Computed values

Formula; System; Theory; Remark; Result
the reaction SiH3Cl* → SiH2Cl* + H* on Si-terminated tetragonal WSi2(112) precovered with 8.0 Cl per nm²; 1.24 nm² cell; RPBE//rev-vdW-DF2; "the surface itself rearranges; the layer rearranges into a lower form than its reference; the layer rearranges into a higher form than its reference, and a lower one may exist; the layer has a lower arrangement that the search missed; may include a further rebuilding of the surface"; reverse activation barrier from the separately adsorbed products 1.36 eV
the reaction Mo(C6H6)2* + O* → Mo(cyclo[CCHCHCHCHCH])(C6H6)* + OH* on Mo(111); -; r2SCAN+rVV10//rev-vdW-DF2; the same calculation in rev-vdW-DF2 missed its lab check; activation barrier from the separately adsorbed reactants 0.88 eV
In-Ga-Zn oxide (amorphous, 1:3:6 metal atomic ratio); "O atom (bonded to 1 Ga and 2 Zn; to 1 Ga and 3 Zn without the defect; 2.89 Å from the defect) at an O vacancy holding one H (charge -1; as H on metal; the missing O was bonded to 1 Ga and 3 Zn; nearest metals Zn at 1.9 Å, Zn at 2.0 Å, Ga at 2.1 Å, Zn at 2.7 Å and Ga at 2.8 Å)"; r²SCAN; "such values missed their lab check; a learned potential made the glass; metals trap two of the electrons, and in HSE06 such forms are almost never as stable as charge +1"; "quadrupole coupling C_Q of ¹⁷O 4.03 MHz; field-gradient asymmetry η 0.48"
reaction Al(CH3CH(CH2)CH3)2(Cp)* → Al(CH3CH(CH2)CH3)2* + (Cp)* on Al/Cu-terminated η2-CuAl(001) (axes b < c < a); -; harmonic transition-state theory on r2SCAN+rVV10//rev-vdW-DF2; the same calculation in rev-vdW-DF2 missed its lab check on barriers; "log10 of the backward rate constant in s⁻¹ (300 °C, per site at unit coverages) 7.0; log10 of the reaction probability per collision from the gas (300 °C) 0.0"
diamond cubic silicon; Te substitutional paired with an Al substitutional, lowest-energy configuration for each charge state; r²SCAN; -; "relaxation volume (charge +1, Fermi level at the valence band top) 17.8 Å³; relaxation volume (charge +1, Fermi level at the conduction band bottom) 15.0 Å³; slope of the formation energy with tensile biaxial strain in the (001) plane (charge +1, Fermi level at the valence band top) -136 meV/%; slope of the formation energy with tensile strain under uniaxial stress along [110] (charge +1, Fermi level at the valence band top, minimum over orientations) -70 meV/%; slope of the formation energy with tensile strain under uniaxial stress along [110] (charge +1, Fermi level at the valence band top, maximum over orientations) -58 meV/%"
6-atom Pd cluster on bare β-Si₃N₄(0001); not reacted with the substrate; HSE06+D3(BJ)//r2SCAN+rVV10; "the same calculation in r2SCAN+rVV10 missed its lab check; a larger cell may hold a lower, longer shape; the surface is metastable, as it has a lower form; the flat form isn't level"; energy of the heaped or upright form less the flat-lying form 2.29 eV
glassy Ga₂O₃; nearest metal to an H on metal at an O vacancy holding two H (charge +2); r2SCAN ΔSCF; "not checked against measurements; a learned potential made the glass; without the cell's charged background, about 0.2 eV higher per unit of positive charge"; "core-level Ga 2p binding-energy shift (relative to its element's mean in the defect-free film, mean over 8 sites where that is Ga) 0.33 eV; core-level Ga 2p binding-energy shift (relative to its element's mean in the defect-free film, lowest of 8 sites where that is Ga) -0.34 eV; core-level Ga 2p binding-energy shift (relative to its element's mean in the defect-free film, highest of 8 sites where that is Ga) 0.61 eV; core-level Ga 2p binding-energy shift (relative to its element's mean in the defect-free film, mean over the 4 sites where it's bonded to 3 O and 1 H) 0.16 eV; core-level Ga 2p binding-energy shift (relative to its element's mean in the defect-free film, mean over the 4 sites where it's bonded to 4 O and 1 H) 0.49 eV"
interstitial O₂ molecule in a-InGaZnO of composition In:Ga:Zn = 4:2:3; n-type limit with E_F at the CBM, vs. O₂ gas; r²SCAN; "a learned potential made the glass; not checked against measurements, and a related check on crystals missed; without dispersion"; standard deviation over sites beside voids of the formation energy (charge 0) 0.31 eV